Task: estimate the DD-PBE0 on HSE06 geometries result for a B–H defect pair (B<sub>In</sub>–H<sub>i</sub>) in zinc-blende InP (charge 0, spin 1/2, about C3v symmetry, nucleus: P with 1 H at 1.94 Å and 3 In at 2.54 Å, with the most spin) (remark: this charge is never the stable one).
Answer: N↑ − N↓ in the atom's Voronoi cell 0.504 electrons

Task: estimate the DFT-r2SCAN result for planar-constrained hexagonal h-BeO with 16.7% of the cations replaced by Zn (0 GPa, Be<sub>40</sub>Zn<sub>8</sub>O<sub>48</sub> quasirandom supercell, single configuration) (remark: not checked against measurements).
Answer: total energy relative to the wurtzite structure 243.3 meV per formula unit